DFT results

crystal  space group  theory  result
Nb₃W₂Si₃C (010)  #12  r²SCAN+rVV10  work function Φ 4.80 eV
Ba2OTe  P4/nmm  the study of doping limits (r²SCAN+rVV10, against HSE06's band edges)  n-type dopability limit below the conduction-band minimum (CBM) -1.08 eV; p-type doping limit above the VBM 0.22 eV